Simulation summary

Formula	Space group	Case	Functional	Result
SnAl$_2$HgP$_4$	#82	temperature: 300, grain: 50	Boltzmann equation in the hybrid HSE06	mean phonon thermal conductivity at room temperature from Boltzmann transport with the HSE06 hybrid functional 9.48 W m-1 K-1; HSE06-BTE phonon thermal conductivity at room temperature, minimised over all directions 8.82 W m-1 K-1; HSE06 Boltzmann-transport lattice thermal conductivity anisotropy (highest/lowest direction) at room temperature 1.11; mean relative phonon linewidth at room temperature (BTE, HSE06) 0.70 %; proportion of lattice thermal conductivity due to interband phonon tunnelling at room temperature (Boltzmann transport, HSE06) 0.60 %; average lattice thermal conductivity at room temperature for a grain size of 50 nm (HSE06) 2.6 W m-1 K-1
WAl$_2$SiON$_4$	#156	-	HSE06	calculated E$_{gap}$ 1.58 eV
NiTe$_2$O$_5$	#2	-	r2SCAN+U	shear elastic modulus 31 GPa; E 82 GPa
CdZnSiTe4	I-4	-	TASK	calculated TASK lowest direct band gap minus fundamental band gap 0.07 eV
ScPSe$_4$	#12	-	HSE06	calculated smallest direct gap 1.79 eV; ρ 3.61 g cm⁻³; decomposition energy (negative if stable) -13 meV atom⁻¹
Mg4Pt7Ga6	Im-3m	-	Eliashberg theory (on r2SCAN's linear response, with PBEsol's spin-orbit correction)	linear specific heat coefficient γ$_{el}$ (r2SCAN, incl. any SOC correction) 18.82 mJ/(mol K²); anisotropic Eliashberg T$_c$ (r2SCAN, with any spin-orbit correction) 0.2 K; electron-phonon interaction constant λ 0.39; r2SCAN-based isotropic Migdal–Eliashberg critical temperature corrected for spin-orbit interaction where applicable 0.2 K; defect-free London length λ$_L$ calculated with r2SCAN, including the spin-orbit correction if any 52 nm; clean-limit coherence length (r2SCAN, with any SOC correction) 3410 nm
Li2MgGe2Te4	R-3m	-	r2SCAN+rVV10	magnetic moment 0.00 μB/atom
ordered Hg$_{0.5}$Cd$_{0.25}$Zn$_{0.25}$Se	#111	-	r2SCAN+rVV10	bulk modulus K 57 GPa
LiCaGa2	Cmcm	-	r2SCAN+rVV10	bulk modulus K 41 GPa
PtSi2	Cmce	no spin	r2SCAN	calculated E$_{gap}$ 0.00 eV
ordered Sb$_2$Te$_{0.5}$Se$_{2.5}$	#166	-	HSE06	calculated smallest direct gap 0.44 eV
HfPb$_4$S$_6$(10-10)	#167	-	r2SCAN+rVV10	specific surface energy 0.41 J/m²